When CaAgBi2 (P4/nmm) is calculated with DFT-r2SCAN, the softest optical mode frequency at q = 0 (negative if unstable) is 10.68 cm-1. When V2Nb2C3 (C2/m) is calculated with DFT-PBEsol, the softest optical mode frequency at q = 0 (negative if unstable) is 194.6 cm-1. We ran DFT-PBEsol on V2WHfSi4 (Pmm2) and found that its softest optical mode frequency at q = 0 (negative if unstable) is 85.81 cm-1. When Sn2CoLi4S7 (C2) is calculated with MACE-MPA-0 (machine-learned potential), the softest optical mode frequency at q = 0 (negative if unstable) is 67.28 cm-1. When Bi3Sr7O2 (I4/mmm) is calculated with DFT-r2SCAN, the softest optical mode frequency at q = 0 (negative if unstable) is 38.11 cm-1. When Zn2Ag2Pb3P4 (P-3m1) is calculated with PET-OMat-S (machine-learned potential), the softest optical mode frequency at q = 0 (negative if unstable) is 17.96 cm-1. We ran PET-OMat-S (machine-learned potential) on RuAg2Co2 (I4mm) and found that its softest optical mode frequency at q = 0 (negative if unstable) is 73.91 cm-1. We ran DFT (LDA) on ScMnGe (P4/nmm) and found that its softest optical mode frequency at q = 0 (negative if unstable) is 122.5 cm-1. When Pr2ZnSi (P4/mmm) is calculated with SevenNet-0 (machine-learned potential), the softest optical mode frequency at q = 0 (negative if unstable) is 47.60 cm-1. When NiCuScGe2 (I-4m2) is calculated with MACE-MPA-0 (machine-learned potential), the softest optical mode frequency at q = 0 (negative if unstable) is 75.62 cm-1. When Y2Sr2O5 (P4/mmm) is calculated with CHGNet 0.3.0 (machine-learned potential), the softest optical mode frequency at q = 0 (negative if unstable) is -54.47 cm-1. When Hg8S3Se4Te (P4/mmm) is calculated with PET-MAD-S 1.6 (machine-learned potential), the softest optical mode frequency at q = 0 (negative if unstable) is 16.13 cm-1. When Pt2Rh3Co2 (C2/m) is calculated with PET-OMat-S (machine-learned potential), the softest optical mode frequency at q = 0 (negative if unstable) is 108.1 cm-1. When Zn5Cu4 (I4/mmm) is calculated with PET-MAD-S 1.6 (machine-learned potential) (remark: doubtful: it relaxed to a cell whose proportions differ from the given one's by over 8%), the softest optical mode frequency at q = 0 (negative if unstable) is 118.2 cm-1. We ran DFT-r2SCAN on Sn2PbTe3 (P-3m1) and found that its softest optical mode frequency at q = 0 (negative if unstable) is -33.53 cm-1. We ran MACE-MPA-0 (machine-learned potential) on FeAu8 (I4/mmm) and found that its softest optical mode frequency at q = 0 (negative if unstable) is 50.94 cm-1. When BiPbSe2F (P4/nmm) is calculated with SevenNet-l3i5 (machine-learned potential), the softest optical mode frequency at q = 0 (negative if unstable) is 19.91 cm-1. When LaBaN (P4/nmm) is calculated with MACE-MPA-0 (machine-learned potential), the softest optical mode frequency at q = 0 (negative if unstable) is 29.16 cm-1. We ran DFT-PBEsol on Al2Cd3Sr (P6/mmm) and found that its softest optical mode frequency at q = 0 (negative if unstable) is 40.26 cm-1. When Al4NPAs2 (P-4m2) is calculated with MACE-MPA-0 (machine-learned potential) (remark: doubtful: it relaxed to a cell whose proportions differ from the given one's by over 8%), the softest optical mode frequency at q = 0 (negative if unstable) is 78.52 cm-1. When C2N2O6Se2 (C2/c) is calculated with MACE-MPA-0+D3(BJ) (machine-learned potential) (remark: doubtful: it relaxed to a cell whose proportions differ from the given one's by over 8%), the softest optical mode frequency at q = 0 (negative if unstable) is 17.01 cm-1. When Hf3Sn (Pm-3n) is calculated with PET-MAD-S 1.6 (machine-learned potential), the softest optical mode frequency at q = 0 (negative if unstable) is 57.88 cm-1. When W3Hf2Ta3 (Immm) is calculated with PET-OMat-S (machine-learned potential), the softest optical mode frequency at q = 0 (negative if unstable) is 56.51 cm-1. When orthorhombic BeSiN2 (Pna21) (-2.4% uniaxial strain along [010]) is calculated with DFT-PBEsol, the softest optical mode frequency at q = 0 (negative if unstable) is 289.1 cm-1, the ε∞ (isotropic average) is 4.600 and the zero-frequency electronic refractive index (directional average) is 2.145.